Calculated properties

Sn2P2IBr (space group Cm) by PBEsol → mean nearest-neighbour distance of I 2.929 Å, mean nearest-neighbour distance of Br 2.839 Å
Cs2Ge2ICl2Br3 (space group P1) by LDA → mean nearest-neighbour distance of I 2.797 Å
AuRbI3 (space group C2/m) by PBEsol (remark: doubtful) → mean nearest-neighbour distance of I 2.650 Å